Computed values

delta-MoN (P63mc), +1% uniaxial strain along [0001]
functional: PBE
lattice parameter along the a axis: 5.728 Å
lattice constant c: 5.729 Å
mass density: 8.974 g cm⁻³
average nearest-neighbor distance: 2.154 Å
distance from molybdenum to the closest atom in its first coordination shell: 2.138 Å
maximum first-shell bond length around molybdenum: 2.238 Å
experiment: unstrained MoN (hexagonal): density = 9.18 g/cm³ (theoretical (full) density); unstrained MoN (hexagonal, N superlattice, P63mc): a = 5.725, c = 5.608 Å

NbRh (#123)
functional: PBE
ρ_0λ within the basal plane: 5.864 10⁻¹⁶ Ω m²
out-of-plane (c-axis) ρλ product: 5.673 10⁻¹⁶ Ω m²

SnPb5Ge6 (#115)
functional: PBE
heat of formation: 0.22 eV/atom

Na2KCrF6 (#225)
functional: MS2
theoretical band gap: 2.58 eV

ScAlO3 (#148)
functional: GW (G₀W₀@PBE)
theoretical smallest valence-to-conduction band gap at the same k-point: 7.281 eV

LiInHf2O6 (#146), uniaxial strain ∥ [0001]: +1%
functional: PBEsol
lattice parameter along the a axis: 5.366 Å
lattice constant c: 14.58 Å
mass density: 7.872 g cm⁻³
average nearest-neighbor distance: 2.042 Å
distance from oxygen to the closest atom in its first coordination shell: 2.020 Å
maximum first-shell bond length around oxygen: 2.246 Å

Sb2Se3, nanosheet
functional: TPSS
conduction band minimum below the vacuum level: 4.91 eV

chalcopyrite LiInTe2
functional: LDA
lowest q = 0 optical phonon frequency ν_opt (minus sign if imaginary): 35.24 1/cm